First-principles data

potassium tetrachloropalladate(II) (K2PdCl4) (space group P4/mmm, tetragonal) / r²SCAN+rVV10 / maximum eigenvalue of the hole effective-mass tensor: 24.12 m_0 / splitting between the top two valence bands at the VBM: 0.41 eV / closest approach in energy of the next band to the lowest conduction band in the vicinity of the CBM: 4.36 eV / minimum splitting between the top two valence bands near the VBM: 0.02 eV / highest conduction- or valence-band effective mass m* in any direction: 24.12 m_0 / heavier of the conduction- and valence-band DOS masses: 6.12 m_0
Ge2SbSeBr2 (space group P-3m1) / a calculation of effective masses (r²SCAN on HSE06+D3's structure, without spin-orbit coupling) (remark: or more) / maximum eigenvalue of the hole effective-mass tensor: 50 m_0
niobium dioxide bromide (NbO2Br) (space group Pnma, orthorhombic) / r²SCAN+rVV10 / maximum eigenvalue of the hole effective-mass tensor: 5.35 m_0 / splitting between the top two valence bands at the VBM: 0.12 eV / closest approach in energy of the next band to the lowest conduction band in the vicinity of the CBM: 0.00 eV / minimum splitting between the top two valence bands near the VBM: 0.00 eV / electron effective mass along the lightest in-plane direction: 0.42 m_0 / in-plane electron effective mass anisotropy ratio (max/min): 1.6
NaTlO2 (space group R-3m, rhombohedral) / r2SCAN meta-GGA / maximum eigenvalue of the hole effective-mass tensor: 8.34 m_0 / splitting between the top two valence bands at the VBM: 0.00 eV / closest approach in energy of the next band to the lowest conduction band in the vicinity of the CBM: 4.69 eV / minimum splitting between the top two valence bands near the VBM: 0.00 eV
SiTeSe (space group I212121, orthorhombic) / r²SCAN+rVV10 / maximum eigenvalue of the hole effective-mass tensor: 1.82 m_0 / splitting between the top two valence bands at the VBM: 1.26 eV / closest approach in energy of the next band to the lowest conduction band in the vicinity of the CBM: 0.48 eV / minimum splitting between the top two valence bands near the VBM: 0.84 eV
Mn4Se3S (space group P-43m, cubic) / r²SCAN+rVV10 / maximum eigenvalue of the hole effective-mass tensor: 4.95 m_0 / splitting between the top two valence bands at the VBM: 0.22 eV / closest approach in energy of the next band to the lowest conduction band in the vicinity of the CBM: 0.16 eV / minimum splitting between the top two valence bands near the VBM: 0.00 eV
thallium pyrovanadate (Tl4V2O7) (space group P-3m1, trigonal) / r2SCAN meta-GGA / maximum eigenvalue of the hole effective-mass tensor: 1.33 m_0 / splitting between the top two valence bands at the VBM: 0.85 eV / closest approach in energy of the next band to the lowest conduction band in the vicinity of the CBM: 0.00 eV / minimum splitting between the top two valence bands near the VBM: 0.76 eV / abs(Ec↑ − Ec↓): 0.00 eV / abs(Ev↑ − Ev↓): 0.00 eV
BaPb2S3 (space group Pmmn, orthorhombic) / r²SCAN+rVV10 / maximum eigenvalue of the hole effective-mass tensor: 0.63 m_0 / splitting between the top two valence bands at the VBM: 0.14 eV / closest approach in energy of the next band to the lowest conduction band in the vicinity of the CBM: 0.00 eV / minimum splitting between the top two valence bands near the VBM: 0.00 eV / abs(Ec↑ − Ec↓): 0.00 eV / abs(Ev↑ − Ev↓): 0.00 eV
SrSn3S4 (space group R3m, rhombohedral) / r²SCAN+rVV10 / maximum eigenvalue of the hole effective-mass tensor: 0.36 m_0 / splitting between the top two valence bands at the VBM: 0.00 eV / closest approach in energy of the next band to the lowest conduction band in the vicinity of the CBM: 0.11 eV / minimum splitting between the top two valence bands near the VBM: 0.00 eV / average effective mass of the heavier carrier: 0.65 m_0
Cu3Ga7S12 (space group P-4, tetragonal) / a calculation of effective masses (r²SCAN on HSE06+D3's structure, without spin-orbit coupling) (remark: or more) / maximum eigenvalue of the hole effective-mass tensor: 50 m_0
Sc2O2ICl (space group P4mm, tetragonal) / r²SCAN+D4 (remark: or more) / maximum eigenvalue of the hole effective-mass tensor: 50 m_0
PbSn2GeS4 (space group Pmc21, orthorhombic) / r2SCAN meta-GGA / maximum eigenvalue of the hole effective-mass tensor: 1.36 m_0 / splitting between the top two valence bands at the VBM: 0.42 eV / closest approach in energy of the next band to the lowest conduction band in the vicinity of the CBM: 0.14 eV / minimum splitting between the top two valence bands near the VBM: 0.19 eV / highest conduction- or valence-band effective mass m* in any direction: 1.36 m_0
Zn3Se2Br2 (space group P-4m2) / r²SCAN+rVV10 / maximum eigenvalue of the hole effective-mass tensor: 3.31 m_0 / splitting between the top two valence bands at the VBM: 0.00 eV / closest approach in energy of the next band to the lowest conduction band in the vicinity of the CBM: 1.36 eV / minimum splitting between the top two valence bands near the VBM: 0.00 eV / electron effective mass averaged in the layer plane: 0.20 m_0
BaSbO3 (space group Fm-3m, cubic) / r2SCAN meta-GGA / maximum eigenvalue of the hole effective-mass tensor: 0.62 m_0 / splitting between the top two valence bands at the VBM: 2.73 eV / closest approach in energy of the next band to the lowest conduction band in the vicinity of the CBM: 3.05 eV / minimum splitting between the top two valence bands near the VBM: 2.23 eV / abs(Ec↑ − Ec↓): 0.00 eV / abs(Ev↑ − Ev↓): 0.00 eV
NaZn3GaO5 (space group P1, triclinic) / r2SCAN meta-GGA / maximum eigenvalue of the hole effective-mass tensor: 3.91 m_0 / splitting between the top two valence bands at the VBM: 0.03 eV / closest approach in energy of the next band to the lowest conduction band in the vicinity of the CBM: 5.00 eV / minimum splitting between the top two valence bands near the VBM: 0.01 eV
SiPCl (space group Pmn21, orthorhombic) / r²SCAN+rVV10 / maximum eigenvalue of the hole effective-mass tensor: 2.84 m_0 / splitting between the top two valence bands at the VBM: 0.08 eV / closest approach in energy of the next band to the lowest conduction band in the vicinity of the CBM: 1.27 eV / minimum splitting between the top two valence bands near the VBM: 0.00 eV / limited electron DOS mass: 0.62 m_0
KCaICl2 (space group Cmcm, orthorhombic) / r²SCAN+rVV10 (remark: or more) / maximum eigenvalue of the hole effective-mass tensor: 50 m_0
BaSiN2 (space group Cmce) / r2SCAN meta-GGA / maximum eigenvalue of the hole effective-mass tensor: 5.56 m_0 / splitting between the top two valence bands at the VBM: 0.38 eV / closest approach in energy of the next band to the lowest conduction band in the vicinity of the CBM: 0.00 eV / minimum splitting between the top two valence bands near the VBM: 0.19 eV / abs(Ec↑ − Ec↓): 0.00 eV / abs(Ev↑ − Ev↓): 0.00 eV
InS (space group C2/m) / r²SCAN+rVV10 / maximum eigenvalue of the hole effective-mass tensor: 0.91 m_0 / density of states effective mass of holes mdh: 0.70 m_0 / splitting between the top two valence bands at the VBM: 1.40 eV / minimum splitting between the top two valence bands near the VBM: 1.11 eV
Tl2FeGaSe4 (space group P-4m2, tetragonal) / r²SCAN+rVV10 (remark: or more) / maximum eigenvalue of the hole effective-mass tensor: 50 m_0
NbSe2Br2 (space group C2/m, monoclinic) / r2SCAN meta-GGA / maximum eigenvalue of the hole effective-mass tensor: 5.03 m_0 / density of states effective mass of holes mdh: 3.30 m_0 / splitting between the top two valence bands at the VBM: 1.10 eV / minimum splitting between the top two valence bands near the VBM: 0.84 eV
CrSeI (space group P42/mmc) / r2SCAN meta-GGA / maximum eigenvalue of the hole effective-mass tensor: 6.12 m_0 / splitting between the top two valence bands at the VBM: 0.21 eV / closest approach in energy of the next band to the lowest conduction band in the vicinity of the CBM: 0.04 eV / minimum splitting between the top two valence bands near the VBM: 0.04 eV
tellurium diiodide (TeI2) (space group C2/m, monoclinic) / r²SCAN+rVV10 / maximum eigenvalue of the hole effective-mass tensor: 4.58 m_0 / splitting between the top two valence bands at the VBM: 1.92 eV / closest approach in energy of the next band to the lowest conduction band in the vicinity of the CBM: 0.10 eV / minimum splitting between the top two valence bands near the VBM: 1.47 eV / average effective mass of the heavier carrier: 0.91 m_0
zinc indium selenide (ZnIn2Se4) (space group P63mc, hexagonal) / a calculation of effective masses (r²SCAN on HSE06+D3's structure, without spin-orbit coupling) (remark: or more) / maximum eigenvalue of the hole effective-mass tensor: 50 m_0